Calculated properties

According to transition-state theory on r²SCAN+rVV10 (no better than guessing on published processes), the initial uptake of bis(cyclopentadienyl)cobalt after the inhibitor butanethiol (100 Pa; a full layer wherever it stays) on bare Cu(111) versus methylated amorphous SiO<sub>2</sub> (SiOCH model) with 2.8 Si-CH<sub>3</sub> per nm² and 1.4 OH per nm² (precursor partial pressure 10 Pa) (remark: this method missed its lab check on sticking probabilities; first steps on ideal surfaces, not a film's selectivity; one patch of a glass that a learned potential made; the slab may have a lower form; this approach missed its lab check on selectivity; uptake on Cu(111) is rough) has a log10 of the ratio of the uptake rate on Cu(111) to that on SiOCH at 150 °C of -30.2 and a log10 of the ratio of the uptake rate on Cu(111) to that on SiOCH at 250 °C of -24.4.